wz-AlN with a cation-site B concentration of 8.33%, stress-free, one quasi-random Al44B4N48 cell / LDA / piezoelectrically stiffened longitudinal sound velocity along the c axis 11.09 km s⁻¹